crystal & space group & case & method & remark & formation energy [eV] \\
\hline
V$_2$CSi & P6$_3$/mmc, #194 & Va$_{Si}^{0}$, 32-atom supercell, referenced to the pure elements & PET-OMat-S (machine-learned potential) & - & 1.83 \\
UPS & P4/nmm, #129 & Va$_{P}^{0}$, 24-atom supercell, referenced to the pure elements & MACE-MPA-0 (machine-learned potential) & - & 1.62 \\
ordered In$_{0.75}$Al$_{0.25}$As & Amm2, #38 & In$_{Al}^{0}$, 32-atom supercell, referenced to the pure elements & PBEsol & - & 0.37 \\
ordered Sn$_{0.375}$Ge$_{0.4375}$Si$_{0.1875}$ & Pm, #6 & Ge$_{Sn}^{0}$ (site 3 of 6), 32-atom supercell, referenced to the pure elements & MS1 & doubtful: it includes the strain energy of another functional's geometry & -0.31 \\
CaPdIn & P31m & neutral N interstitial, 27-atom cell, from the pure elements & MACE-MPA-0 (machine-learned potential) & - & 0.65 \\
YRhInGa$_4$ & P4/mmm, #123 & Va$_{Y}^{0}$, 28-atom supercell, referenced to the pure elements & PBEsol & - & 2.91 \\
Li$_3$TaO$_4$ & P2/c, #13 & Va$_{Li}^{0}$ (site 4 of 6), 48-atom supercell, referenced to the pure elements & LDA & doubtful: it includes the strain energy of another functional's geometry & 5.26 \\
Cd$_2$OS & P3m1, #156 & Va$_{Cd}^{0}$ (next to 3 O and 1 S), 36-atom supercell, referenced to the pure elements & MACE-MPA-0 (machine-learned potential) & - & 2.45 \\
Ca$_2$Pt$_4$Zn$_3$Sn & P$\bar{4}$m2, #115 & Va$_{Zn}^{0}$ (8-fold site), 30-atom supercell, referenced to the pure elements & TM & doubtful: it includes the strain energy of another functional's geometry & 1.42 \\
Ni6ZnSn & P-6m2 & neutral Zn-on-Ni antisite (site 1 of 2), 24-atom cell, from the pure elements & r²SCAN+rVV10 & doubtful: it includes the strain energy of another functional's geometry & -0.26 \\
HgTl$_2$SnI$_4$ & C2/m, #12 & I$_{i}^{0}$, 24-atom supercell, referenced to the pure elements & PBEsol & - & -0.04 \\
Pt3CuAl2 & P4/mmm & neutral Cu-on-Al antisite, 24-atom cell, from the pure elements & r²SCAN & - & 1.08 \\